[r2SCAN+rVV10//rev-vdW-DF2] NO adsorbed on the Si-terminated CoSi2(111) surface pre-covered by 2.7 Co nm⁻², 1.12 nm² cell (remark: the same calculation in rev-vdW-DF2 missed its lab check on clean surfaces; may include the slab's own magnetism; the program warned about an electronic state): adsorption energy (negative if bound) = -2.64 eV, change in adsorption energy from the clean surface (positive if weaker) = -0.94 eV
[RPA@PBEsol//r2SCAN+rVV10] SiH4 on a Si(100)-(2×1) slab whose dimers each hold one OH and one H, with all OH on the same side of the row, coverage 0.85 per nm², intact (remark: not checked against measurements): adsorption energy (negative if bound) = -0.18 eV
[optB88-vdW//rev-vdW-DF2] Ru(PhEt)(chd) adsorbed on Ru(0001) precovered with 5.0 O per nm², 1.59 nm² cell, PhEt: ethylbenzene, chd: 1,3-cyclohexadiene (remark: the same calculation in rev-vdW-DF2 missed its lab check on clean surfaces): adsorption energy (negative if bound) = -1.76 eV, change in adsorption energy from the clean surface (positive if weaker) = 0.09 eV
[HSE06-D3//r2SCAN+rVV10] MeCHO adsorbed on hydroxylated monoclinic HfO2(-111), with 2.3 terminal OH and 2.3 bridging OH per nm², coverage 0.76 per nm², intact (remark: not checked against measurements; a bond of the surface opens): adsorption energy (negative if bound) = -1.46 eV
[RPBE//rev-vdW-DF2] MoOI2 on Si-precovered Mo(110) (14.3 Si/nm²), 1.12 nm² cell (remark: the same calculation in rev-vdW-DF2 missed its lab check on clean surfaces; the surface itself rearranges): adsorption energy (negative if bound) = -1.76 eV
[rev-vdW-DF2//r2SCAN+rVV10] RuCp2 adsorbed on α-cristobalite SiO2(101) with 2.4 OSiMe3 and 2.4 OH per nm², coverage 0.61 per nm², intact (remark: not checked against measurements; one of several forms of this termination): adsorption energy (negative if bound) = -0.43 eV
[HSE06-D3//r2SCAN+rVV10] SiCl2 adsorbed on the (0001) face of β-Si3N4 carrying 6.0 × 10¹⁴ cm⁻² NH2 and 6.0 × 10¹⁴ cm⁻² NH, coverage 0.67 per nm², intact (remark: not checked against measurements; at best metastable, as a reacted form is lower in r2SCAN+rVV10): adsorption energy (negative if bound) = -1.85 eV
[HSE06-D3//r2SCAN+rVV10] Br2/hydroxylated anatase TiO2(001), terminal OH density 4.7 nm⁻², coverage 0.78 per nm², intact (remark: not checked against measurements; the real surface's reconstruction is left out): adsorption energy (negative if bound) = -0.43 eV
[RPBE-D3//r2SCAN+rVV10] Ti(NMe2)4 adsorbed on Si0.5Ge0.5(100)-(2×1), with one H on each dimer atom, coverage 0.82 per nm², intact (remark: not checked against measurements; one random arrangement of the alloy): adsorption energy (negative if bound) = -0.63 eV
[rev-vdW-DF2//r2SCAN+rVV10] MoCl5 on clean α-Al2O3(0001), coverage 0.73 per nm², intact (remark: not checked against measurements; partly dissociated, with a bond stretched by over 18%; at best metastable, as a reacted form is lower in r2SCAN+rVV10; a bond of the surface opens): adsorption energy (negative if bound) = -2.90 eV
[rev-vdW-DF2] AlH2I(ads) on IrAl(110) with Al/Ir termination (remark: this method missed its lab check; a bond is so stretched that an adsorbate may be little more than its pieces): adsorption energy (negative if bound) = -3.69 eV, formation energy (against Al(s), HI(g) and H2(g)) = -3.74 eV
[optB88-vdW//rev-vdW-DF2] SiH3Br(ads) on TiSi2(111) (C54 phase, Si termination) with a precoverage of 17.6 Si/nm², 1.36 nm² cell (remark: the same calculation in rev-vdW-DF2 missed its lab check on clean surfaces; the surface itself rearranges; the layer rearranges into a lower form than its reference; the layer has a lower arrangement that the search missed; the search may have missed a lower arrangement of the layer): adsorption energy (negative if bound) = -0.52 eV